Simulation summary

triclinic Sn2VBaF8 (#2), (010) facet, 16.5 Å film / r²SCAN / surface energy per unit area: 0.14 J m⁻²
Zn2MgP2, (11-20)-oriented film, about 8 Å thick (on the ordered crystal's own axes), with Cd for the outermost Zn / GGA-PBEsol / computed energy gap: 0.33 eV